DFT results

The (331) surface of In7GeIrO8 (F-43m) was studied in r2SCAN+rVV10, where its surface energy γ equals 0.98 J/m^2. C4Hf8N3 (No. 12) was studied in r2SCAN meta-GGA, where its volume equals 12.9 Å3/atom. YCoAl2 (Cmcm) was studied in anisotropic Eliashberg theory in r2SCAN, where its Tc (anisotropic Eliashberg, r2SCAN, any SOC correction included) equals 0.9 K. Sc2AlN (C2/c) (temperature: 300, mass of: Al, mass: 7.0) was studied in Boltzmann equation in r2SCAN, with Al's mass set to 7 (remark: without scattering by electrons; metallic, and in good metals electrons carry most of the heat; the lattice part leaves out scattering by electrons, so may be too high), where its r2SCAN Boltzmann-transport lattice thermal conductivity κ_lat at 300 K, averaged over x, y and z, with the mass of one element artificially changed equals 10.07 W m⁻¹ K⁻¹, its maximum directional κL at 300 K from the r2SCAN phonon Boltzmann transport equation with one element's mass modified equals 11.99 W m⁻¹ K⁻¹, its r2SCAN BTE phonon thermal conductivity κph in the direction of poorest heat conduction at 300 K, with one element assigned a different mass equals 6.68 W m⁻¹ K⁻¹, its lattice thermal conductivity anisotropy κ_max/κ_min at 300 K with one element's mass changed (BTE, r2SCAN) equals 1.80, its isotopically pure average lattice thermal conductivity at 300 K (r2SCAN, BTE, one element's mass changed) equals 10.07 W m⁻¹ K⁻¹ and its κph,a (300 K, r2SCAN BTE, modified mass for one atomic species) equals 11.99 W m⁻¹ K⁻¹. Within HSE06 hybrid DFT, ordered In0.75Ga0.25N (No. 8) is found to have a volume of 14.4 Å3/atom. Within r2SCAN meta-GGA, InOTi3 (No. 63) is found to have a B0 of 141 GPa. Within r2SCAN meta-GGA, BNOSr (10-2) (No. 14) is found to have an ionization potential (IP) of 4.40 eV. Within r2SCAN meta-GGA, ordered Mg0.4Cd0.6Te0.2S0.8 (110) (No. 36) is found to have a surface energy γ of 0.46 J/m^2. Cu2CdSiSe3S (Cm) was studied in HSE06, of the electrons alone, at long wavelengths, where its birefringence Δn equals 0.051 and its n equals 2.599. Within r2SCAN+rVV10, Pd4Sb2Sr (No. 136) is found to have a net magnetic moment μ of 0.00 μB per atom. alpha-lithium oxide was studied in r2SCAN0, where its net magnetic moment μ equals 0.00 μB per atom. arsenic pentaselenide (As2Se5) (No. 43) was studied in DD-RSH-CAM with spin-orbit coupling, where its theoretical bandgap equals 3.00 eV. Within r2SCAN meta-GGA, GeTa3 (No. 82) is found to have an elastic shear modulus of 78 GPa and a modulus of elasticity in tension of 208 GPa. Within r2SCAN meta-GGA, the (111) surface of Heusler Co2FeGe (Fm-3m) is found to have a surface energy γ of 2.36 J/m^2. Within Boltzmann equation in r2SCAN, CuGaTeS (Cc) is found to have a fractional contribution of intermode tunnelling to κph at T = 300 K from the phonon Boltzmann equation in r2SCAN of 0.96 %, a κL,max/κL,min (r2SCAN, 300 K) of 1.27, a lattice thermal conductivity along the least conductive direction at 300 K (r2SCAN) of 7.06 W m⁻¹ K⁻¹, a mean fractional phonon linewidth ⟨Γ/ω⟩ at T = 300 K from r²SCAN of 1.9 % and an orientation-averaged phonon thermal conductivity at 300 K from r²SCAN Boltzmann transport calculations of 8.02 W m⁻¹ K⁻¹. ordered Hf0.5Zr0.5Fe2 (100) (No. 216) was studied in r2SCAN meta-GGA, where its vacuum work function equals 3.87 eV. Within r2SCAN+rVV10, Li3Pd4 (No. 139) is found to have a mass per unit volume of 8.18 g/cm^3, an energy relative to competing phases of 48 meV per atom, an atomization energy per atom of 3.54 eV per atom and a DOS at EF of 0.37 per eV per atom. Within r2SCAN meta-GGA, NaGe2VO6 (C2/c) is found to have a mass per unit volume of 4.53 g/cm^3, an energy relative to competing phases of -3 meV per atom and an atomization energy per atom of 5.15 eV per atom. Ca3UO6 (R-3) was studied in the Bethe-Salpeter equation (on r2SCAN's bands), where its Bethe-Salpeter binding energy Eb of the first singlet exciton equals 1.862 eV, its singlet–triplet exchange splitting of the lowest exciton equals 493.4 meV, its oscillator strength of the first bright exciton along its strongest polarization direction equals 0.2 per nm³, its total oscillator strength density of the lowest-lying bright exciton equals 0.12 per nm³, its offset above S1 of the lowest singlet exciton that is not optically dark equals 1149 meV and its energy separation from S1 to the first bright excitonic state equals 1283 meV. Within r2SCAN meta-GGA, the (001) surface of Li2CdTiO4 (I-42m) is found to have an ionization potential (IP) of 4.90 eV. CaFeO2 (P-421m) was studied in r2SCAN meta-GGA (remark: without LO-TO splitting), where its top zone-centre optical mode equals 645 cm⁻¹. Within r2SCAN meta-GGA, Al2BaZn3 (No. 63) is found to have a formation energy of -0.25 eV per atom. Within HSE06 hybrid DFT, BaCdF4 (No. 36) is found to have a theoretical bandgap of 5.97 eV. CoGeSi (No. 216) was studied in r2SCAN meta-GGA, where its elastic shear modulus equals 58 GPa and its modulus of elasticity in tension equals 156 GPa. Within r2SCAN+rVV10, kesterite-type Cu2SiTe4Zn is found to have an elastic shear modulus of 28 GPa and a modulus of elasticity in tension of 73 GPa. Within Meep, on r2SCAN with the gap of HSE06, N5Sr2W2 (No. 12) is found to have a wire-grid polarisation extinction ratio for 365 nm light of 8.2 dB and a wire-grid transmittance T at λ = 365 nm of 82 %. Within r2SCAN+rVV10, As2GeK2 (No. 72) is found to have a formation energy of -0.51 eV per atom. ordered Mg0.5Hg0.25Zn0.25Se (No. 121) was studied in HSE06 hybrid DFT, where its theoretical minimum vertical gap between the valence and conduction bands equals 2.13 eV and its theoretical band gap with SOC equals 2.00 eV. Within r2SCAN meta-GGA, GaMg4Na (No. 51) is found to have a volume of 24.3 Å3/atom. ordered Mg0.5Zn0.5SiP2 (No. 82) was studied in r2SCAN meta-GGA, where its formation energy equals -0.45 eV per atom. AlCuMg2Se4 (101) (No. 121) was studied in r2SCAN meta-GGA, where its surface energy γ equals 0.54 J/m^2. Hf2Zn3 (131) (No. 63) was studied in r2SCAN meta-GGA, where its vacuum work function equals 4.24 eV.